Computed values

## MgIn4GaO8 (space group R3m)
hybrid DFT (HSE06) results
remark: doubtful: it includes the strain energy of another functional's geometry
ΔE_mix vs. F-43m MgGa5O8 and F-43m MgIn5O8: 14.18 meV atom⁻¹